Calculations on KAgF4 (I4/mcm) with G0W0@r2SCAN (with r2SCAN's spin-orbit coupling added) yield a theoretical minimum direct band gap (G0W0+SOC) of 5.85 eV and a theoretical offset of the smallest direct gap above the band gap in G0W0 with SOC of 0.12 eV.

Calculations on KAuS (Cmcm) with G0W0@r2SCAN (with r2SCAN's spin-orbit coupling added) yield a theoretical minimum direct band gap (G0W0+SOC) of 3.73 eV and a theoretical offset of the smallest direct gap above the band gap in G0W0 with SOC of 0.24 eV.

Calculations on MgB4 (Pnma) with G0W0@r2SCAN yield a theoretical minimum direct band gap (G0W0+SOC) of 1.21 eV and a theoretical offset of the smallest direct gap above the band gap in G0W0 with SOC of 0.42 eV.

Calculations on monoclinic NaVO4H2 (#7) with G0W0@r2SCAN yield a theoretical minimum direct band gap (G0W0+SOC) of 5.76 eV and a theoretical offset of the smallest direct gap above the band gap in G0W0 with SOC of 0.06 eV.

With G0W0@r2SCAN, we obtain for monoclinic lithium hydrosulfide (#9) a theoretical minimum direct band gap (G0W0+SOC) of 6.30 eV and a theoretical offset of the smallest direct gap above the band gap in G0W0 with SOC of 0.00 eV.

With G0W0@r2SCAN (with r2SCAN's spin-orbit coupling added), we obtain for orthorhombic WTe2O7 (#31) a theoretical minimum direct band gap (G0W0+SOC) of 5.06 eV and a theoretical offset of the smallest direct gap above the band gap in G0W0 with SOC of 0.25 eV.

Calculations on Cs2LiPO4 (Cmc21) with G0W0@r2SCAN (with r2SCAN's spin-orbit coupling added) yield a theoretical minimum direct band gap (G0W0+SOC) of 7.99 eV and a theoretical offset of the smallest direct gap above the band gap in G0W0 with SOC of 0.01 eV.

Calculations on tetragonal SnCsBrCl2 (#127) with G0W0@r2SCAN (with r2SCAN's spin-orbit coupling added) yield a theoretical minimum direct band gap (G0W0+SOC) of 1.74 eV and a theoretical offset of the smallest direct gap above the band gap in G0W0 with SOC of 0.00 eV.

Calculations on rhombohedral GaInS3 (#160) with G0W0@r2SCAN (with r2SCAN's spin-orbit coupling added) yield a theoretical minimum direct band gap (G0W0+SOC) of 2.28 eV and a theoretical offset of the smallest direct gap above the band gap in G0W0 with SOC of 0.02 eV.

With G0W0@r2SCAN (with r2SCAN's spin-orbit coupling added), we obtain for Tl3BaInI6 (I4mm) a theoretical minimum direct band gap (G0W0+SOC) of 3.04 eV and a theoretical offset of the smallest direct gap above the band gap in G0W0 with SOC of 0.30 eV.

With G0W0@r2SCAN (with r2SCAN's spin-orbit coupling added), we obtain for MgGa2Te4 (I-4) a theoretical minimum direct band gap (G0W0+SOC) of 2.52 eV and a theoretical offset of the smallest direct gap above the band gap in G0W0 with SOC of 0.20 eV.

Calculations on rhombohedral NaSbSe2 (#166) with G0W0@r2SCAN (with r2SCAN's spin-orbit coupling added) yield a theoretical minimum direct band gap (G0W0+SOC) of 1.41 eV and a theoretical offset of the smallest direct gap above the band gap in G0W0 with SOC of 0.22 eV.